Al2B3N4P (Imm2)
functional: TASK
remark: doubtful
electron effective mass: 0.36 electron masses

Ti3Cu (Pm-3n, cubic), at the lattice parameters of Ti3Au
functional: hybrid DFT (HSE06)
lowest optical phonon at the zone centre (negative if imaginary): 114.5 cm⁻¹